We ran HSE06 hybrid DFT on Y3InN (Pm-3m, no. 221) and found that its volume is 22 Å³/atom.